First-principles data

Compound, Symmetry, Functional, D(E) averaged from about 0.4 eV below to about 0.4 eV above E_F [states/eV per atom]
Hf4ZnInC2, P-6m2, HSE, 0.365